We ran DFT-LDA on AgAu5(100) (space group C2/m, #12) (21.5 Å film) and found that its electronic density of states near the Fermi level (within about 0.2 eV) is 0.310 states/eV per atom.
When Al2CuAg (space group Pmmm, #47) is calculated with DFT-LDA, the electronic density of states near the Fermi level (within about 0.2 eV) is 0.286 states/eV per atom and the average Fermi velocity is 10.60 10⁵ m/s.
When Nb2O5 (phase not stated) is measured, the band gap is 3.4 eV (n-type). We ran HSE06@PBE on Nb2O5 (space group Pbam) and found that its computed widest band gap in the vicinity of the Fermi level is 4.525 eV and its computed gap between the highest occupied and lowest unoccupied levels is 4.525 eV.
We ran PET-MAD-S 1.6+D3(BJ) (machine-learned potential) on a two-dimensional structure of GaTe (space group R3m, #160) (2 layers) and found that its energy of cleavage is 0.27 J/m2.
We ran r2SCAN meta-GGA on ZnO (space group P6_3mc, #186) and found that its a-axis lattice constant is 3.234 angstrom and its unit cell dimension c is 10.49 angstrom.
We ran DFT (PBEsol) on a neutral vacant B site (Va_B) (site 1 of 2) in RuReB4 (space group P-6m2, #187) (24-atom cell, from the pure elements) and found that its formation energy E_f is 2.44 eV.
We ran r2SCAN meta-GGA on AlIn2P2As(010) (space group Cm, #8) (6.2 Å film) and found that its valence band maximum below the vacuum level is 5.50 eV.
When CoCl2 (space group P-3m1, #164) is calculated with HSEsol, the net magnetization is 1.00 μB per atom.
We ran DFT (PBEsol) on the (110) surface of L10 FePd (space group P4/mmm) (7.6 Å film) and found that its nearest-neighbor distance averaged over all atoms is 2.561 angstrom, its slab thickness d between the centres of the outermost atoms is 5.683 angstrom and its min. internuclear distance is 2.536 angstrom.
As measured, WS2 (P63/mmc) has a = 3.155, c = 12.35 Å (hexagonal) and a density of 7.6 g/cm³. We ran rev-vdW-DF2 on tungstenite (WS2) (space group P6_3/mmc, #194) and found that its a-axis lattice constant is 3.170 angstrom, its unit cell dimension c is 12.40 angstrom, its ρ is 7.633 g/cm3, its nearest-neighbor distance averaged over all atoms is 2.416 angstrom and its average spacing between adjacent layers is 6.199 angstrom.
When neutral Al on the Ni site (Al_Ni) (site 1 of 2) in Al5Ni3Co2 (space group Cmmm, #65) (40-atom cell, from the pure elements) is calculated with DFT (PBE) (remark: doubtful: it includes the strain energy of another functional's geometry), the formation energy E_f is 1.84 eV.
When a two-dimensional structure of CuSnO2 (space group Cm, #8) (2 layers) is calculated with rVV10, the energy of cleavage is 0.50 J/m2.
We ran DFT (PBEsol) on Pt4Ti4Si3Ge (space group P-43m, #215) (remark: doubtful) and found that its mean electronic dielectric constant ε_∞ is 18.29 and its long-wavelength index of refraction (isotropic average) is 4.277.
We ran GFN1-xTB (tight binding) on Si6SnGe5 (space group P31m) and found that its G_Hill is 36.26 GPa, its Young's modulus (Voigt–Reuss–Hill average) is 94.05 GPa, its maximum zone-centre phonon frequency ω_max of the modelled cell is 396.5 1/cm, its energy of mixing ΔE_mix (reference states: SiGe and SiSn, both in space group P-6m2) is -58.54 meV/atom, its Poisson's ratio (Voigt–Reuss–Hill average) is 0.297 and its estimated Vickers hardness (empirical correlation) is 5.475 GPa.
Experiment gives Se0.5Te0.5 (alloy, P3121) an optical gap of 0.75 eV (approximate, nominal composition, optical absorption). When TeSe (space group C2, #5) is calculated with HSE06@PBE, the computed energy band gap is 0.46 eV.
We ran SevenNet-0 (machine-learned potential) on Zn2SiO4(010) (space group Pbam, #55) (4.7 Å film) and found that its specific surface energy is 0.86 J/m2.
We ran MACE-MPA-0 (machine-learned potential) on a neutral vacant O site (Va_O) (site 2 of 10) in NbTa3O10 (space group Pm, #6) (28-atom cell, from the pure elements) and found that its formation energy E_f is 4.94 eV.
We ran SevenNet-0 (machine-learned potential) on RuIr (space group P-6m2) and found that its volume is 14.3 Å3/atom.
We ran DFT (PBEsol) on the (001) surface of C49 TiSi2 (space group Cmcm) (7.1 Å film) and found that its specific surface energy is 1.86 J/m2.
As measured, TiN (Fm-3m) has a work function of 3.74 eV. We ran DFT (PBE) on TiN(110) (13.4 Å film) and found that its workfunction is 3.07 eV.
When Cr3Ag2Se6Te (space group P-62m, #189) is calculated with DFT (PBEsol), the ρ is 7.079 g/cm3, the nearest-neighbor distance averaged over all atoms is 2.476 angstrom, the a-axis lattice constant is 5.595 angstrom, the unit cell dimension c is 8.422 angstrom and the average bond length from Se to its 3 closest atoms is 2.402 angstrom.
When Cu9Au2Pt(0001) (space group P-3m1, #164) (19.2 Å film) is calculated with DFT (PBEsol), the workfunction is 5.10 eV.
When RuGeS (space group Pmn2_1, #31) is calculated with PET-OMat-S (machine-learned potential), the E_f is -0.42 eV per atom.
We ran DFT-LDA on Zr2HfN3(001) (space group I4/mmm, #139) (6.9 Å film) (remark: doubtful: it includes the strain energy of another functional's geometry) and found that its specific surface energy is 1.88 J/m2.
We ran DFT (PBEsol) on Sb substituting for Sn in 2H-SnS2 (space group P-3m1) (1 in 9) (remark: doubtful: it includes the strain energy of another functional's geometry) and found that its ΔE_sub is 1.04 eV.
We ran DFT (PBE) on Cd-site Ga (Ga_Cd) (site 1 of 2) in Zn2Cd2MgO5 (space group R3m, #160) (1 in 6) and found that its computed gap between the highest occupied and lowest unoccupied levels is 0.000 eV.
We ran DFT (PBEsol) on Sn2Ag2CuCo3 (space group Pmm2, #25) and found that its average bond length from Ag to its 12 closest atoms is 2.747 angstrom.
When InCuAuCo (space group F-43m, #216) is calculated with PW91 (remark: doubtful), the net magnetization is 0.14 μB per atom.
When a thin film exposing the (10-10) face of Nb2C (about 8 Å thick, with Ta for the outermost Nb) is calculated with DFT (PBE), the workfunction is 3.68 eV.
When SnCoO3 (space group R32, #155) is calculated with DFT (PBEsol), the volume is 11.2 Å3/atom.
We ran PET-OMAD-S (machine-learned potential) on TaGeSi(0001) (space group P3_212, #153) (8.9 Å film) and found that its specific surface energy is 1.98 J/m2.
We ran DFT (PBE) on BiLaSr (space group I4/mmm, #139) and found that its a-axis lattice constant is 4.894 angstrom, its unit cell dimension c is 18.52 angstrom, its ρ is 6.522 g/cm3, its nearest-neighbor distance averaged over all atoms is 3.479 angstrom and its min. internuclear distance is 3.461 angstrom.